First-principles data

We ran DFT (r2SCAN) on orthorhombic EuTa₂O₆ (Pnma) and found that its average Bader charge of Eu is 1.76 e, its average Bader charge of Ta is 3.00 e and its average Bader charge of O is -1.29 e.
When rhombohedral CsTmS₂ (R-3m) is calculated with r2SCAN+rVV10, the average Bader charge of Cs is 0.78 e, the average Bader charge of Tm is 1.99 e and the average Bader charge of S is -1.39 e.
We ran DFT (r2SCAN) on rhombohedral ScCrAs₂ (R-3m) and found that its average Bader charge of Sc is 1.65 e, its average Bader charge of Cr is 1.06 e and its average Bader charge of As is -1.35 e.
We ran DFT (r2SCAN) on tetragonal ScAgBi₂ (P4/mmm) and found that its average Bader charge of Sc is 1.47 e, its average Bader charge of Ag is -0.26 e and its average Bader charge of Bi is -0.60 e.
When ZnPt(CN)6 (Fm-3m) is calculated with DFT (r2SCAN), the average Bader charge of Zn is 1.46 e, the average Bader charge of Pt is 1.08 e, the average Bader charge of C is 0.95 e and the average Bader charge of N is -1.37 e.
We ran DFT (r2SCAN) on Sc5Rh4Al (P4/mmm) and found that its average Bader charge of Sc is 1.53 e, its average Bader charge of Rh is -1.65 e and its average Bader charge of Al is -1.07 e.
When Zn2Sn2As3N (C2) is calculated with DFT (r2SCAN), the average Bader charge of Zn is 0.74 e, the average Bader charge of Sn is 1.08 e, the average Bader charge of As is -0.72 e and the average Bader charge of N is -1.47 e.
We ran DFT (r2SCAN) on Y2Ni4ZnGa3 (P-4m2) and found that its average Bader charge of Y is 1.75 e, its average Bader charge of Ni is -0.69 e, its average Bader charge of Zn is -0.10 e and its average Bader charge of Ga is -0.22 e.
We ran DFT (r2SCAN) on Zr2Ni9In (P4/mmm) and found that its average Bader charge of Zr is 1.57 e, its average Bader charge of Ni is -0.41 e and its average Bader charge of In is 0.54 e.
We ran DFT (r2SCAN) on triclinic La₃Y₅O₁₂ (P1) and found that its average Bader charge of La is 2.09 e, its average Bader charge of Y is 2.21 e and its average Bader charge of O is -1.45 e.
When orthorhombic Ba₅Ru₂O₁₀ (C222₁) is calculated with DFT (r2SCAN), the average Bader charge of Ba is 1.57 e, the average Bader charge of Ru is 2.03 e and the average Bader charge of O is -1.19 e.
We ran DFT (r2SCAN) on hexagonal PdSn (P6₃/mmc) and found that its average Bader charge of Pd is -0.63 e and its average Bader charge of Sn is 0.63 e.
When monoclinic CaAl₃AmO₇ (P2₁) is calculated with DFT (r2SCAN), the average Bader charge of Ca is 1.65 e, the average Bader charge of Al is 2.55 e, the average Bader charge of Am is 2.17 e and the average Bader charge of O is -1.64 e.
When cubic Mg₃Ir₃Si₈ (F-43m) is calculated with DFT (r2SCAN), the average Bader charge of Mg is 1.56 e, the average Bader charge of Ir is -2.33 e and the average Bader charge of Si is 0.32 e.
When rhombohedral Ba₂NiAu₆Ge (R-3m) is calculated with DFT (r2SCAN), the average Bader charge of Ba is 1.43 e, the average Bader charge of Ni is 0.19 e, the average Bader charge of Au is -0.59 e and the average Bader charge of Ge is 0.49 e.
When AgGaP2Se6 (P-31c) is calculated with r2SCAN+rVV10, the average Bader charge of Ag is 0.38 e, the average Bader charge of Ga is 1.10 e, the average Bader charge of P is 0.39 e and the average Bader charge of Se is -0.38 e.